DFT results

## monoclinic MgCs2SiTeSe3 (Cm)
DFT-PBEsol results
bulk modulus B: 20 GPa

## trigonal Ga6P2AsSb3 (P3m1)
SevenNet-l3i5 (machine-learned potential) results
bulk modulus B: 50 GPa

## γ-titanium monoaluminide (P4/mmm)
DFT-PBEsol results
bulk modulus B: 120 GPa
observed: TiAl (γ, P4/mmm): bulk modulus = 111 GPa

## LuAgO2 (P63/mmc)
DFT-PBEsol results
bulk modulus B: 123 GPa

## tetragonal WRu8 (I4/mmm)
PET-OMat-S (machine-learned potential) results
bulk modulus B: 288 GPa

## monoclinic ordered CuTlSi0.5Ge0.5Se4 (C2)
SevenNet-0+D3(BJ) (machine-learned potential) results
bulk modulus B: 35 GPa

## tetragonal Rb2CaMgAs2 (P-4m2)
DFT-HSE06 results
bulk modulus B: 25 GPa

## tetragonal BiO2 (dibismuth tetroxide) (P42/mnm)
DFT-PBEsol results
bulk modulus B: 133 GPa

## rhombohedral MgSn2Sb2 (R-3m)
PET-MAD-S 1.6 (machine-learned potential) results
bulk modulus B: 42 GPa

## rhombohedral Sc5YGaN7 (R3m)
PET-OMat-S (machine-learned potential) results
bulk modulus B: 185 GPa

## ZrCoNiCu (Pmmm), on the lattice of TiCoNiCu
SevenNet-0 (machine-learned potential) results
bulk modulus B: 310 GPa

## C42H24N16S2 (P-1)
rVV10 results
bulk modulus B: 15 GPa

## cubic SiTe2 (silicon ditelluride) (Pa-3)
DFT-r2SCAN results
bulk modulus B: 55 GPa

## monoclinic AuAsSe4 (C2/c)
SevenNet-l3i5 (machine-learned potential) results
remark: doubtful: it relaxed to a cell whose proportions differ from the given one's by over 8%
bulk modulus B: 11 GPa

## Ca6TaSO7 (F-43m)
CHGNet 0.3.0 (machine-learned potential) results
bulk modulus B: 71 GPa

## cubic La2SbTe (Fd-3m)
PET-MAD-S 1.6 (machine-learned potential) results
bulk modulus B: 52 GPa

## tetragonal MgBeSi2P4 (I-4)
PET-OMat-S (machine-learned potential) results
bulk modulus B: 81 GPa

## orthorhombic TaV3Pt4 (Pmm2)
PET-OMat-S (machine-learned potential) results
bulk modulus B: 215 GPa

## rhombohedral InIrF6 (R-3)
DFT (LDA) results
bulk modulus B: 69 GPa

## orthorhombic Pd4Ag5 (Immm)
DFT-r2SCAN results
bulk modulus B: 135 GPa

## PdAgSn4 (P4/mmm)
DFT-PBEsol results
bulk modulus B: 78 GPa

## Zr2CoNiSi2 (C2/m)
DFT-PBEsol results
bulk modulus B: 183 GPa

## KH2PO3Se (Cm)
MACE-MPA-0 (machine-learned potential) results
bulk modulus B: 20 GPa

## tetragonal W2RuNi (P4/mmm)
DFT-PBEsol results
bulk modulus B: 310 GPa